Crystal	Case	Functional	Remark	Result
clean (010)-oriented NiSi surface (Pnma convention, b shorter than a and c)	C atom (bonded to 3 H and N; C-N 1.45 Å; one of 8 alike) of intact adsorbed Ta(NMe2)5, coverage 0.44 × 10¹⁴ cm⁻²	r²SCAN+rVV10	the thin slab distorts; the surface is metastable, as it has a lower form; at best metastable, as a reacted form is lower	shortest bond length C-H 1.09 Å; longest bond length C-H 1.10 Å; height above the adsorbate-free surface's top heavy atom 5.8 Å
bare w-ZnO(10-10)	C atom (in C2H6Al; bonded to 3 H and Al) of the adsorbed product of the step AlMe3 → AlMe2* + Me*, coverage 0.75 × 10¹⁴ cm⁻²	r²SCAN+rVV10	the product may have lower forms	shortest bond length C-H 1.09 Å; longest bond length C-H 1.10 Å; bond length C-Al 1.95 Å; height above the adsorbate-free surface's top heavy atom 2.5 Å
pristine (-111) facet of m-ZrO2	C atom (bonded to 3 H and Al, and to Zr of the surface) of intact adsorbed AlMe2Cl, coverage 0.75 × 10¹⁴ cm⁻²	r²SCAN+rVV10	-	shortest bond length C-H 1.09 Å; longest bond length C-H 1.10 Å; bond length C-Al 2.01 Å; bond length C-Zr (to the surface) 2.85 Å; height above the adsorbate-free surface's top heavy atom 1.9 Å
AlN(10-10), with one NH2 on each top Al and one H on each top N	C atom (in C6H18N3Sn; bonded to 3 H and N; one of 6 alike) of the adsorbed product of the step N-H* + Sn(NMe2)4 → N-Sn(NMe2)3* + HNMe2, coverage 1.08 per nm²	r²SCAN+rVV10	the product may have lower forms	shortest bond length C-H 1.09 Å; longest bond length C-H 1.10 Å; bond length C-N 1.46 Å; height above the adsorbate-free surface's top heavy atom 2.7 Å
bare θ-TaN(0001), ending in Ta	C atom (in C4H12NSi; bonded to 3 H and Si, and to Ta of the surface) of reacted SiMe2(NMe2)2 (split into C4H12NSi (on Ta) and C2H6N (on Ta)), coverage 1.12 × 10¹⁴ cm⁻²	r²SCAN+rVV10	the surface is metastable, as it has a lower form; other products may be lower	shortest bond length C-H 1.09 Å; longest bond length C-H 1.13 Å; bond length C-Si 1.92 Å; bond length C-Ta (to the surface) 2.62 Å; height above the adsorbate-free surface's top heavy atom 2.7 Å
TiO2(001) (anatase, hydroxylated, terminal OH at 4.7 nm⁻²)	C atom (bonded to 3 H and Al; one of 2 alike) of intact adsorbed AlMe2Cl, coverage 0.78 × 10¹⁴ cm⁻²	r²SCAN+rVV10	the real surface's full reconstruction is left out; at best metastable, as a reacted form is lower	shortest bond length C-H 1.09 Å; longest bond length C-H 1.10 Å; bond length C-Al 1.96 Å; height above the adsorbate-free surface's top heavy atom 2.7 Å